Q: What does AM05 give for Li2TlPBr6 (space group R-3)?
A: The formation energy is -0.93 eV/atom.

Task: estimate the DFT-LDA result for ScAlPAs (space group R3m) (remark: doubtful: it includes the strain energy of another functional's geometry).
Answer: formation energy -0.67 eV/atom

Task: estimate the vdW-DF result for La4P3Se (space group I4/mmm) (remark: doubtful: it includes the strain energy of another functional's geometry).
Answer: formation energy -1.81 eV/atom

Task: estimate the r2SCAN+D3(BJ) result for chalcopyrite InGaAs2.
Answer: formation energy -0.40 eV/atom

Q: What does DFT (r2SCAN) give for NbWTi2Si4 (space group Pmm2)?
A: The formation energy is -0.31 eV/atom.

Task: estimate the DFT (PBEsol) result for Ba2SrRuO6 (space group I4/m) (remark: not the ground state).
Answer: formation energy -2.21 eV/atom

Q: What does PET-OMat-S (machine-learned potential) give for SrRu2As2 (space group I4/mmm)?
A: The formation energy is -0.64 eV/atom.

Q: What does MACE-MPA-0 (machine-learned potential) give for RhPtNiAl3 (space group P3m1)?
A: The formation energy is -0.89 eV/atom.

Task: estimate the PET-MAD-S 1.6 (machine-learned potential) result for KCdAs (space group P4/nmm).
Answer: formation energy -0.57 eV/atom

Task: estimate the AM05 result for Mg2HgZn3Se6 (space group P3m1) (remark: doubtful: it includes the strain energy of another functional's geometry).
Answer: formation energy -0.76 eV/atom

Task: estimate the DFT-LDA result for Y6SnSiC2 (space group Fm-3m).
Answer: formation energy -0.65 eV/atom

Task: estimate the DFT-LDA result for TiNi3Li2 (space group P4/mmm) (remark: doubtful: it includes the strain energy of another functional's geometry).
Answer: formation energy -0.12 eV/atom

Task: estimate the rev-vdW-DF2 result for AgPdCuSn (space group I-4m2).
Answer: formation energy -0.04 eV/atom

Q: What does DFT (PBEsol) give for YAgAl (space group P-6m2)?
A: The formation energy is -0.45 eV/atom.

Task: estimate the DFT (PBEsol) result for LiCu2Si (space group Fm-3m).
Answer: formation energy -0.25 eV/atom

Q: What does r2SCAN+D3(BJ) give for HfZrSn2S8 (space group Cm)?
A: The formation energy is -1.24 eV/atom.

Task: estimate the DFT (r2SCAN) result for Cs2Pb2I2Cl3Br (space group Amm2).
Answer: formation energy -1.60 eV/atom

Task: estimate the hybrid DFT (HSE06) result for Sc3RuLiAg (space group I4/mmm).
Answer: formation energy -0.39 eV/atom

Task: estimate the DFT (PBEsol) result for Ca4Au4AsP3 (space group Imm2).
Answer: formation energy -0.92 eV/atom

Q: What does hybrid DFT (HSE06) give for chalcopyrite copper gallium telluride?
A: The formation energy is -0.43 eV/atom.
As measured, it has a formation enthalpy of -0.4358 eV/atom.

Q: What does r2SCAN-L give for Li2SiSe3 (space group Imm2) (remark: doubtful: it includes the strain energy of another functional's geometry)?
A: The formation energy is -0.93 eV/atom.

Task: estimate the rVV10 result for Si4Se7S (space group P3m1).
Answer: formation energy -0.27 eV/atom

Task: estimate the hybrid DFT (HSE06) result for SrAgLaIn (space group P4mm).
Answer: formation energy -0.40 eV/atom

Task: estimate the DFT (PBEsol) result for Ca2Co4Si2GeSb (space group Amm2).
Answer: formation energy -0.55 eV/atom